Simulation summary

Ti1.25Sc3.75Si3 (P63/mcm), random substitutional alloy by r2SCAN => mixing enthalpy ΔH_mix 51.7 meV/atom, regular-solution interaction parameter 0.441 eV per shared site, ρ 3.52 g/cm^3, V/V_Vegard − 1 -0.3 %
ZnO0.933Te0.067 (F-43m), random substitutional alloy by r2SCAN => mixing enthalpy ΔH_mix 75.2 meV/atom, regular-solution interaction parameter 2.417 eV per shared site, ρ 5.89 g/cm^3, V/V_Vegard − 1 -0.8 %
Zn0.75Pt0.25O (P63mc), random alloy by r2SCAN (remark: The cell didn't keep the structure that is given, since its atoms moved up to 1.2 Å from their sites, so its values are those of a distorted form) => mixing enthalpy ΔH_mix 54.4 meV/atom, regular-solution interaction parameter 0.580 eV per shared site, ρ 7.74 g/cm^3, V/V_Vegard − 1 1.4 %
Pt0.762Ir0.238S2 (P-3m1), random substitutional alloy by r2SCAN+rVV10 => mixing enthalpy ΔH_mix -3.2 meV/atom, regular-solution interaction parameter -0.053 eV per shared site, spin magnetisation per atom 0.00 Bohr magnetons per atom, ρ 8.11 g/cm^3, V/V_Vegard − 1 -3.6 %
SrTi0.75Ru0.25O3 (Pm-3m), random substitutional alloy by r2SCAN => mixing enthalpy ΔH_mix -13.2 meV/atom, regular-solution interaction parameter -0.352 eV per shared site, spin magnetisation per atom 0.10 Bohr magnetons per atom, ρ 5.46 g/cm^3, V/V_Vegard − 1 -0.3 %
CdTeSe (Se fraction 0.886) (F-43m), random substitutional alloy by r2SCAN+rVV10 => mixing enthalpy ΔH_mix 4.2 meV/atom, regular-solution interaction parameter 0.082 eV per shared site, ρ 5.63 g/cm^3, V/V_Vegard − 1 -0.1 %
CuW0.5Mo0.5O4 (P-1), random substitutional alloy by r2SCAN => mixing enthalpy ΔH_mix 0.6 meV/atom, regular-solution interaction parameter 0.015 eV per shared site, spin magnetisation per atom 0.00 Bohr magnetons per atom, ρ 6.66 g/cm^3, V/V_Vegard − 1 -0.1 %
CaNi0.5Co1.5Ge2 (I4/mmm), random alloy by r2SCAN => mixing enthalpy ΔH_mix 2.1 meV/atom, regular-solution interaction parameter 0.027 eV per shared site, ρ 6.22 g/cm^3, V/V_Vegard − 1 0.6 %
Cr0.25Ni0.75Si (P213), random substitutional alloy by r2SCAN => mixing enthalpy ΔH_mix -32.5 meV/atom, regular-solution interaction parameter -0.346 eV per shared site, spin magnetisation per atom 0.02 Bohr magnetons per atom, ρ 6.26 g/cm^3, V/V_Vegard − 1 -1.1 %
Cu2Cd0.5Mn0.5SiS4 (Pmn21), random alloy by r2SCAN => mixing enthalpy ΔH_mix 1.2 meV/atom, regular-solution interaction parameter 0.038 eV per shared site, spin magnetisation per atom 0.00 Bohr magnetons per atom, ρ 4.06 g/cm^3, V/V_Vegard − 1 0.0 %
BeTe0.754Se0.246 (F-43m), random alloy by r2SCAN => mixing enthalpy ΔH_mix 24.9 meV/atom, regular-solution interaction parameter 0.268 eV per shared site, ρ 4.87 g/cm^3, V/V_Vegard − 1 0.1 %
YMo0.75Mn0.25B4 (Pbam), random substitutional alloy by r2SCAN => mixing enthalpy ΔH_mix 19.2 meV/atom, regular-solution interaction parameter 0.614 eV per shared site, ρ 5.82 g/cm^3, V/V_Vegard − 1 0.0 %
LaV0.25Ti0.75O3 (Pnma), random alloy by r2SCAN+U => mixing enthalpy ΔH_mix -8.5 meV/atom, regular-solution interaction parameter -0.226 eV per shared site, ρ 6.24 g/cm^3, V/V_Vegard − 1 0.3 %
Ga0.933Mo0.067As (F-43m), random substitutional alloy by r2SCAN => mixing enthalpy ΔH_mix 27.1 meV/atom, regular-solution interaction parameter 0.873 eV per shared site, spin magnetisation per atom 0.07 Bohr magnetons per atom, ρ 5.32 g/cm^3, V/V_Vegard − 1 0.3 %
Zn0.375Cd0.625Te (P63mc), random alloy by r2SCAN+rVV10 => mixing enthalpy ΔH_mix 9.4 meV/atom, regular-solution interaction parameter 0.081 eV per shared site, ρ 5.76 g/cm^3, V/V_Vegard − 1 -0.2 %
Lu0.5Y0.5NiO3 (P21/c), random substitutional alloy by r2SCAN+U => mixing enthalpy ΔH_mix 1.6 meV/atom, regular-solution interaction parameter 0.031 eV per shared site, spin magnetisation per atom 0.20 Bohr magnetons per atom, ρ 7.59 g/cm^3, V/V_Vegard − 1 0.0 %
(La0.625Gd0.375)2O3 (P-3m1), random substitutional alloy by r2SCAN => mixing enthalpy ΔH_mix 12.3 meV/atom, regular-solution interaction parameter 0.131 eV per shared site, ρ 7.23 g/cm^3, V/V_Vegard − 1 0.2 %
Ge0.929Zr0.071O2 (P42/mnm), random substitutional alloy by r2SCAN => mixing enthalpy ΔH_mix 27.9 meV/atom, regular-solution interaction parameter 1.260 eV per shared site, ρ 6.13 g/cm^3, V/V_Vegard − 1 0.3 %
Zr(Zn0.75V0.25)2 (Fd-3m), random substitutional alloy by r2SCAN => mixing enthalpy ΔH_mix 25.4 meV/atom, regular-solution interaction parameter 0.203 eV per shared site, ρ 7.07 g/cm^3, V/V_Vegard − 1 0.3 %
Mo0.238Nb0.762Si2 (P6222), random alloy by r2SCAN => mixing enthalpy ΔH_mix 7.1 meV/atom, regular-solution interaction parameter 0.118 eV per shared site, spin magnetisation per atom 0.00 Bohr magnetons per atom, ρ 5.82 g/cm^3, V/V_Vegard − 1 0.0 %
Sc0.5Mn0.5Se (Fm-3m), random substitutional alloy by r2SCAN => mixing enthalpy ΔH_mix 18.6 meV/atom, regular-solution interaction parameter 0.148 eV per shared site, ρ 5.31 g/cm^3, V/V_Vegard − 1 0.2 %
Cd0.629Zn0.371Te (F-43m), random alloy by r2SCAN+rVV10 => mixing enthalpy ΔH_mix 8.2 meV/atom, regular-solution interaction parameter 0.070 eV per shared site, ρ 5.77 g/cm^3, V/V_Vegard − 1 -0.3 %
LuNi0.5Fe0.5O3 (Pnma), random substitutional alloy by r2SCAN+U => mixing enthalpy ΔH_mix 16.9 meV/atom, regular-solution interaction parameter 0.337 eV per shared site, spin magnetisation per atom 0.60 Bohr magnetons per atom, ρ 8.73 g/cm^3, V/V_Vegard − 1 0.4 %
Ag0.75Cu2.25PS4 (Pmn21), random substitutional alloy by r2SCAN => mixing enthalpy ΔH_mix 17.1 meV/atom, regular-solution interaction parameter 0.243 eV per shared site, ρ 4.38 g/cm^3, V/V_Vegard − 1 -0.1 %
Cu3As0.25Sb0.75Se4 (I-42m), random alloy by r2SCAN => mixing enthalpy ΔH_mix 1.1 meV/atom, regular-solution interaction parameter 0.047 eV per shared site, ρ 5.73 g/cm^3, V/V_Vegard − 1 0.0 %
Cd0.938Fe0.062Se (P63mc), random substitutional alloy by r2SCAN+rVV10 => mixing enthalpy ΔH_mix 4.0 meV/atom, regular-solution interaction parameter 0.137 eV per shared site, spin magnetisation per atom 0.00 Bohr magnetons per atom, ρ 5.57 g/cm^3, V/V_Vegard − 1 0.1 %
Nb2.25Hf0.75Si2 (P4/mbm), random substitutional alloy by r2SCAN => mixing enthalpy ΔH_mix -22.7 meV/atom, regular-solution interaction parameter -0.201 eV per shared site, ρ 8.12 g/cm^3, V/V_Vegard − 1 -0.3 %
Zn0.633Pd0.367S (F-43m), random substitutional alloy by r2SCAN (remark: The cell didn't keep the structure that is given, since its atoms lie 0.35 Å (rms) from their sites and it was strained by 6%, so its values are those of a distorted form) => mixing enthalpy ΔH_mix 64.1 meV/atom, regular-solution interaction parameter 0.552 eV per shared site, spin magnetisation per atom 0.00 Bohr magnetons per atom, ρ 4.89 g/cm^3, V/V_Vegard − 1 -1.7 %
LuV0.5Mn0.5O3 (Pnma), random substitutional alloy by r2SCAN+U => mixing enthalpy ΔH_mix 4.7 meV/atom, regular-solution interaction parameter 0.093 eV per shared site, spin magnetisation per atom 0.60 Bohr magnetons per atom, ρ 8.33 g/cm^3, V/V_Vegard − 1 0.1 %
Gd3Bi0.25Sb0.75O3 (C2/m), random substitutional alloy by r2SCAN => mixing enthalpy ΔH_mix 0.2 meV/atom, regular-solution interaction parameter 0.009 eV per shared site, spin magnetisation per atom 0.00 Bohr magnetons per atom, ρ 8.12 g/cm^3, V/V_Vegard − 1 0.0 %
Pt0.857Ti0.143Se2 (P-3m1), random substitutional alloy by r2SCAN+rVV10 => mixing enthalpy ΔH_mix 23.5 meV/atom, regular-solution interaction parameter 0.577 eV per shared site, ρ 8.40 g/cm^3, V/V_Vegard − 1 2.6 %
Sr4Ir0.5Pd0.5O6 (R-3c), random substitutional alloy by r2SCAN => mixing enthalpy ΔH_mix 0.4 meV/atom, regular-solution interaction parameter 0.016 eV per shared site, spin magnetisation per atom 0.05 Bohr magnetons per atom, ρ 6.08 g/cm^3, V/V_Vegard − 1 0.0 %